Calculated properties

Within HSE06 on r2SCAN geometries, an O atom (bonded to 1 In and 3 Ga at 1.88 to 2.55 Å) in amorphous InGaZnO_x (In/Ga/Zn molar ratio 2/3/1) (defect-free, quenched sample 3) (remark: such values missed their lab check; a learned potential made the glass) is found to have a ¹⁷O NMR quadrupolar coupling parameter C_Q of 4.74 MHz. Within r²SCAN, an O atom (bonded to 1 Ga and 3 Zn; 3.02 Å from the defect) at an O vacancy (charge 0; the missing O was bonded to 1 Ga and 2 Zn; nearest metals Zn at 1.3 Å, Ga at 1.6 Å, Zn at 1.7 Å, Zn at 3.4 Å and Ga at 3.5 Å) in amorphous Ga-Zn oxide (Ga:Zn = 1:2) (remark: such values missed their lab check; a learned potential made the glass) is found to have a ¹⁷O NMR quadrupolar coupling parameter C_Q of 2.89 MHz and a ηQ of 0.52. Within LAK on r2SCAN geometries, an O atom (neighbours Ga at 2.02 Å (which has 4 O), In at 2.17 Å (6 O), In at 2.23 Å (6 O), In at 2.23 Å (5 O); 2.44 Å from the defect) at an O vacancy holding one H (charge +1; as H on metal; the missing O was bonded to 2 In and 1 Ga; nearest metals Ga at 1.8 Å, In at 2.2 Å, In at 2.3 Å, In at 3.6 Å and Ga at 3.7 Å) in amorphous InGaZnO_x (In/Ga/Zn molar ratio 3/2/1) (remark: such values missed their lab check; a learned potential made the glass) is found to have a ¹⁷O NMR quadrupolar coupling parameter C_Q of 2.94 MHz and a ηQ of 0.48. An O atom (bonded to 3 In and 1 Ga; 3.84 Å from the defect) at an O vacancy (charge +2; the missing O was bonded to 3 In; nearest metals In at 2.2 Å, In at 2.3 Å, In at 2.5 Å, In at 3.4 Å and In at 3.4 Å) in In-Ga-O in the amorphous phase (In:Ga at. ratio 2:1) was studied in HSE06 on r2SCAN geometries (remark: such values missed their lab check; a learned potential made the glass), where its ¹⁷O NMR quadrupolar coupling parameter C_Q equals -2.69 MHz. Within r²SCAN, an O atom (bonded to 3 In and 1 Ga at 1.97 to 2.24 Å) in amorphous InGaZnO_x (In/Ga/Zn molar ratio 1/2/1) (defect-free, quenched sample 8) (remark: such values missed their lab check; a learned potential made the glass) is found to have a ¹⁷O NMR quadrupolar coupling parameter C_Q of 2.10 MHz and a ηQ of 0.39. An O atom (bonded to 2 In and 1 Zn at 2.07 to 2.10 Å) in In-Zn-O in the amorphous phase (In:Zn at. ratio 2:1) (defect-free, quenched sample 4) was studied in r²SCAN (remark: such values missed their lab check; a learned potential made the glass; the sign means little, as η is near 1), where its ¹⁷O NMR quadrupolar coupling parameter C_Q equals -1.31 MHz and its ηQ equals 0.94. Within r²SCAN, an O atom (bonded to 1 In and 3 Zn at 1.95 to 2.20 Å) in amorphous InGaZnO_x (In/Ga/Zn molar ratio 2/1/2) (defect-free, quenched sample 7) (remark: such values missed their lab check; a learned potential made the glass; the sign means little, as η is near 1) is found to have a ¹⁷O NMR quadrupolar coupling parameter C_Q of -2.56 MHz and a ηQ of 0.99. An O atom (bonded to 3 Ga; 3.42 Å from the defect) at interstitial H (charge -1; as a hydroxyl; nearest metals Ga at 2.4 Å, Ga at 2.4 Å, Ga at 2.5 Å, Ga at 3.0 Å and Ga at 3.2 Å) in Ga2O3 in the amorphous phase was studied in LAK on r2SCAN geometries (remark: such values missed their lab check; a learned potential made the glass; metals trap two of the electrons), where its ¹⁷O NMR quadrupolar coupling parameter C_Q equals 4.77 MHz. Within r²SCAN, an O atom (bonded to 2 In and 1 Ga at 1.86 to 2.16 Å) in amorphous InGaZnO_x (In/Ga/Zn molar ratio 1/4/1) (defect-free, quenched sample 7) (remark: such values missed their lab check; a learned potential made the glass) is found to have a ¹⁷O NMR quadrupolar coupling parameter C_Q of 5.54 MHz and a ηQ of 0.51. Within LAK on r2SCAN geometries, an O atom (bonded to 2 In and 1 Ga; 2.37 Å from the defect) at an O vacancy holding two H (charge +2; as one H on metal and a hydroxyl; the missing O was bonded to 2 In and 1 Ga; nearest metals Ga at 1.9 Å, In at 2.3 Å, In at 2.4 Å, In at 3.4 Å and Ga at 3.5 Å) in amorphous In-Ga oxide (In:Ga = 1:2) (remark: such values missed their lab check; a learned potential made the glass; includes a lasting rearrangement of the glass) is found to have a ¹⁷O NMR quadrupolar coupling parameter C_Q of 4.79 MHz. Within r²SCAN, an O atom (bonded to 2 In and 2 Zn; 2.61 Å from the defect) at an O vacancy holding one H (charge +1; as H on metal; the missing O was bonded to 3 In and 1 Zn; nearest metals In at 2.0 Å, In at 2.1 Å, Zn at 2.5 Å, In at 2.6 Å and Zn at 3.2 Å) in amorphous In-Ga-Zn oxide (In:Ga:Zn = 2:1:3) (remark: such values missed their lab check; a learned potential made the glass; the sign means little, as η is near 1) is found to have a ¹⁷O NMR quadrupolar coupling parameter C_Q of -2.96 MHz and a ηQ of 0.97. Within HSE06 on r2SCAN geometries, an O atom (bonded to 1 Ga and 3 Zn; 3.03 Å from the defect) at an O vacancy (charge +2; the missing O was bonded to 2 Ga and 1 Zn; nearest metals Zn at 1.8 Å, Ga at 2.0 Å, Ga at 2.4 Å, Ga at 3.0 Å and Zn at 3.2 Å) in Ga-Zn-O in the amorphous phase (Ga:Zn at. ratio 1:1) (remark: such values missed their lab check; a learned potential made the glass) is found to have a ¹⁷O NMR quadrupolar coupling parameter C_Q of 3.94 MHz. Within r²SCAN, an O atom (bonded to 1 In and 2 Ga; 3.79 Å from the defect) at an O vacancy holding one H (charge -1; as H on metal; the missing O was bonded to 2 Ga and 1 Zn; nearest metals Ga at 1.5 Å, Ga at 1.5 Å, Zn at 2.0 Å, Zn at 3.8 Å and In at 3.8 Å) in InGaZnO4 in the amorphous phase (remark: such values missed their lab check; a learned potential made the glass; metals trap two of the electrons, and in HSE06 such forms are almost never as stable as charge +1) is found to have a ¹⁷O NMR quadrupolar coupling parameter C_Q of 5.04 MHz and a ηQ of 0.50. An O atom (bonded to 4 Zn; 3.27 Å from the defect) at interstitial H (charge -1; as a hydroxyl; nearest metals Zn at 2.4 Å, In at 2.5 Å, Zn at 2.6 Å, In at 2.7 Å and Zn at 2.7 Å) in In-Zn-O in the amorphous phase (In:Zn at. ratio 1:2) was studied in r²SCAN (remark: such values missed their lab check; a learned potential made the glass; it may ionize in a larger cell; metals trap two of the electrons, and in HSE06 such forms are almost never as stable as charge +1; the sign means little, as η is near 1), where its ¹⁷O NMR quadrupolar coupling parameter C_Q equals -2.39 MHz and its ηQ equals 0.91. An O atom (bonded to 1 In and 2 Zn at 1.92 to 2.07 Å) in amorphous InGaZnO_x (In/Ga/Zn molar ratio 1/3/6) (defect-free, quenched sample 7) was studied in HSE06 on r2SCAN geometries (remark: such values missed their lab check; a learned potential made the glass), where its ¹⁷O NMR quadrupolar coupling parameter C_Q equals 4.08 MHz. Within HSE06 on r2SCAN geometries, an O atom (bonded to 3 Ga; 3.03 Å from the defect) at interstitial H (charge -1; as a hydroxyl; nearest metals Zn at 2.5 Å, Ga at 2.5 Å, Ga at 2.6 Å, Ga at 2.6 Å and Ga at 2.8 Å) in Ga-Zn-O in the amorphous phase (Ga:Zn at. ratio 5:1) (remark: such values missed their lab check; a learned potential made the glass; metals trap two of the electrons) is found to have a ¹⁷O NMR quadrupolar coupling parameter C_Q of 4.98 MHz.